Calculated properties

When the copper titanium oxide Cu₂Ti₃O₈ (C2/m, #12) is calculated with r2SCAN+U, the frequency of the lowest Γ-point optical mode is 95 cm^-1.
When the zirconium niobium carbide ZrNb₅C₅ (C2/m, #12) is calculated with DFT (r2SCAN), the magnetization M is 0.00 μB per atom.